First-principles data

crystal	space group	case	theory	result
SnSi7C8	P3m1	-	GGA-PBE	hole effective mass (harmonic mean over directions) 0.600 m_e
Pt3Pd	Cmmm	+0.5% uniaxial strain along [100]	CHGNet 0.3.0 (machine-learned potential)	average volume per atom 15.6 Å^3/atom
monoclinic CaMgCl4	C2/m, no. 12	-	PBE+D3(BJ)	electron effective mass m* 0.52 m_e
rhombohedral VTaCSi	R3m, no. 160	-	MACE-MPA-0 (machine-learned potential)	bulk modulus K 176 GPa
α-Sr3P2O8	-	+1% uniaxial deformation along [11-20]	r²SCAN	hole effective mass (harmonic mean over directions) 2.108 m_e; E(ε) − E(0) 0.368 meV atom⁻¹; σ_uniaxial (tensile > 0) 1.167 GPa
hexagonal ordered In0.5Ga0.5Se	P63mc, no. 186	-1.5% equibiaxial strain in (0001)	rev-vdW-DF2	average volume per atom 26.8 Å^3/atom
anatase TiO2	-	+2% equibiaxial strain in (001)	r²SCAN+D3(BJ)	E(ε) − E(0) 8.757 meV atom⁻¹; mean in-plane stress (negative in compression) 6.268 GPa
KScAg4O4	I-4m2	-	r²SCAN	hole effective mass (harmonic mean over directions) 1.882 m_e